DFT results

Calculations on the (010) face of orthorhombic Ta2NbCN2 (space group Amm2, No. 38) (9.2 Å film) with MACE-MPA-0 (machine-learned potential) yield a surface energy of 2.51 J m⁻².
With SevenNet-l3i5 (machine-learned potential), we obtain for tetragonal Zn3STe2 (space group I-4m2, No. 119) an elastic stiffness constant C44 of 31.66 GPa, a ν (Hill average) of 0.316, a polycrystalline longitudinal sound velocity of 3.999 km s⁻¹, a transverse wave speed cT in a polycrystalline solid of 2.074 km s⁻¹ and a Debye temperature (elastic) of 232.4 K.
Calculations on the (100) face of monoclinic Mn2Au5 (space group C2/m, No. 12) (13.5 Å film) with DFT (LDA) yield a density of electronic states g(E) within roughly 0.2 eV on either side of the Fermi level of 0.420 states/eV per atom, a spin polarization near the Fermi level of -30.62 % and a highest spin moment of any atom of 4.105 μ_B.
Calculations on an atomically thin sheet of monoclinic WMoS2Se2 (space group Pm, No. 6) (1 layer) with GLLB-SC yield an electron effective mass m* of 0.41 mₑ.
Calculations on a neutral Pt vacancy (site 3 of 3) in Pt3S2Se4 (space group P3m1) (36-atom cell, from the pure elements) with r2SCAN+D3(BJ) yield a formation enthalpy of 4.10 eV.
Calculations on a neutral Ne interstitial in Cs2SnI6 (space group Fm-3m) (36-atom cell) with DFT-HSE06 yield a theoretical maximum gap around the Fermi energy of 2.190 eV and a theoretical gap between the highest occupied and lowest unoccupied levels of 1.083 eV.
Calculations on neutral V_Ge (site 8 of 9) in monoclinic ordered Sn0.1Ge0.9 (space group Cm, No. 8) (30-atom cell) with DFT (LDA) yield a density of electronic states g(E) within roughly 0.4 eV on either side of the Fermi level of 0.208 states/eV per atom.
With DFT (LDA), we obtain for tetragonal Si2GeC (space group P-4m2, No. 115) a density of electronic states g(E) within roughly 0.4 eV on either side of the Fermi level of 0.162 states/eV per atom.